Calculated properties

Crystal & System & Functional & Remark & Bond length F-Al [Å] & Bond length F-Si (to the adsorbate) [Å] \\
\hline
AlN(0001), with three F for every four top Al atoms & surface F atom (bonded to Al, and to Si of the adsorbate; level with the adsorbate-free surface's top heavy atom) beside reacted SiH2Cl2 (split into ClH2Si (on Al and F) and Cl (on Al)), coverage 1.00 per nm² & r²SCAN+rVV10 & the slab has an unscreened polarization field; other products may be lower & 1.87 & 1.66 \\